Simulation summary

dielectric-dependent r2SCAN hybrid on r2SCAN geometries run on gallium nitride (No. 186), V_N at the perfect basal screw dislocation, Burgers vector 1/3⟨11-20⟩, line along ⟨11-20⟩, core structure: shuffle set, in the middle of a six-membered ring, one defect per 12.7 Å of line (remark: the same calculation in r2SCAN missed its lab check in Si; the core shifts or is rebuilt, so it depends on the defects' spacing) finished: defect–dislocation interaction energy at defect charge q = +1, with attraction counted as positive = 2.08 eV
HSE06 on r2SCAN geometries run on gallium antimonide (No. 216), S_Sb at the Ga core of the 30° Shockley partial dislocation, Burgers vector 1/6⟨112⟩, line along ⟨110⟩, glide plane (111), core structure: glide set, with its core atoms paired along the line, one defect per 17.3 Å of line (remark: the same calculation in r2SCAN missed its lab check in Si; includes the potential of a charged line, which depends on the cell; an electronic state is unsure) finished: defect–dislocation interaction energy, attraction counted as positive, Fermi energy 0.1 eV above the valence band edge = 0.50 eV, defect–dislocation interaction energy, attraction counted as positive, Fermi energy 0.69 eV above the valence band edge = 0.50 eV
HSE06 on r2SCAN geometries run on SiC (P63mc), interstitial Li at the Si core of the basal 90° Shockley partial, 4H polytype, Burgers vector 1/3⟨1-100⟩, line along ⟨11-20⟩, glide plane (0001), core structure: glide set, with the double-period reconstruction, one defect per 12.3 Å of line (remark: the same calculation in r2SCAN missed its lab check in Si) finished: defect–dislocation interaction energy, attraction counted as positive, Fermi energy 0.6 eV above the valence band edge = 0.52 eV, defect–dislocation interaction energy, attraction counted as positive, Fermi energy 2.91 eV above the valence band edge = 0.52 eV
HSE06 on r2SCAN geometries run on germanium (No. 227), undissociated screw dislocation with interstitial Ti at its core,, Burgers vector 1/2⟨110⟩, line along ⟨110⟩, core structure: glide set, reconstructed with a double period, one defect per 16.1 Å of line (remark: the same calculation in r2SCAN missed its lab check in Si; the core shifts or is rebuilt, so it depends on the defects' spacing; an electronic state is unsure) finished: defect–dislocation interaction energy, attraction counted as positive, Fermi energy 0.17 eV above the valence band edge = 0.75 eV, defect–dislocation interaction energy, attraction counted as positive, Fermi energy 0.42 eV above the valence band edge = 1.17 eV
HSE06 on r2SCAN geometries run on AlAs (F-43m), Si on As's site at the Al core of the 90° Shockley partial, Burgers vector 1/6⟨112⟩, line along ⟨110⟩, glide plane (111), core structure: glide set, with the double-period reconstruction, one defect per 16.1 Å of line (remark: the same calculation in r2SCAN missed its lab check in Si; includes the potential of a charged line, which depends on the cell) finished: defect–dislocation binding energy at midgap E_F, q = +1 at the core and q = -1 in the bulk, positive for attraction = 0.81 eV, defect–dislocation interaction energy at defect charge q = -1, with attraction counted as positive = 0.07 eV
HSE06 on r2SCAN geometries run on gallium arsenide (No. 216), interstitial Li at the core of the 90° Shockley partial dislocation with As core atoms, Burgers vector 1/6⟨112⟩, line along ⟨110⟩, glide plane (111), core structure: glide set, with the double-period reconstruction, one defect per 16.0 Å of line (remark: the same calculation in r2SCAN missed its lab check in Si; the core shifts or is rebuilt, so it depends on the defects' spacing; includes the potential of a charged line, which depends on the cell) finished: defect–dislocation interaction energy, attraction counted as positive, Fermi energy 0.25 eV above the valence band edge = -0.09 eV, defect–dislocation interaction energy, attraction counted as positive, Fermi energy 1.11 eV above the valence band edge = 1.99 eV
r2SCAN meta-GGA run on boron arsenide (No. 216), O_As substitutional defect at a 30° Shockley partial with As core, Burgers vector 1/6⟨112⟩, line along ⟨110⟩, glide plane (111), core structure: glide set, with its core atoms paired along the line, one defect per 13.5 Å of line (remark: this method missed its lab check in Si; includes the potential of a charged line, which depends on the cell) finished: defect–dislocation interaction energy, attraction counted as positive, Fermi energy 0.11 eV above the valence band edge = 2.06 eV, defect–dislocation interaction energy, attraction counted as positive, Fermi energy 0.7 eV above the valence band edge = 2.63 eV
HSE06 on r2SCAN geometries run on AlSb (F-43m), interstitial Zn at the Al core of the 30° Shockley partial, Burgers vector 1/6⟨112⟩, line along ⟨110⟩, glide plane (111), core structure: glide set, with its core atoms paired along the line, one defect per 17.5 Å of line (remark: the same calculation in r2SCAN missed its lab check in Si) finished: defect–dislocation interaction energy at defect charge q = 0, with attraction counted as positive = 0.54 eV, defect–dislocation interaction energy at defect charge q = +2, with attraction counted as positive = 1.18 eV
RPBE on PBEsol geometries run on Au (Fm-3m), interstitial F at the 1/2⟨110⟩ 60° dislocation, Burgers vector 1/2⟨110⟩, line along ⟨110⟩, glide plane (111), one defect per 8.7 Å of line (remark: the same calculation in r2SCAN missed its lab check in other metals) finished: binding energy to the dislocation (positive = attractive) = 0.83 eV
HSE06 on r2SCAN geometries run on indium phosphide (No. 216), Ni_In at the P core of the 90° Shockley partial dislocation, Burgers vector 1/6⟨112⟩, line along ⟨110⟩, glide plane (111), core structure: glide set, with the double-period reconstruction, one defect per 16.7 Å of line (remark: the same calculation in r2SCAN missed its lab check in Si; includes the potential of a charged line, which depends on the cell) finished: defect–dislocation interaction energy at defect charge q = -1, with attraction counted as positive = 0.71 eV
DFT (PBEsol) run on niobium (No. 229), Nb-site Ar impurity at the screw dislocation (b = 1/2⟨111⟩), Burgers vector b = 1/2⟨111⟩, ξ = ⟨111⟩, linear defect density of 1 per 8.5 Å (remark: the same calculation in r2SCAN missed its lab check in other metals) finished: binding energy to the dislocation (positive = attractive) = 0.57 eV
r2SCAN meta-GGA run on Si (Fd-3m), Ga on Si's site at the perfect 60° dislocation, Burgers vector 1/2⟨110⟩, line along ⟨110⟩, glide plane (111), core structure: glide set, with a 5/7 ring and its core atoms paired along the line, one defect per 15.4 Å of line (remark: this method missed its lab check; the clean dislocation would itself be charged) finished: defect–dislocation interaction energy at defect charge q = -1, with attraction counted as positive = 0.61 eV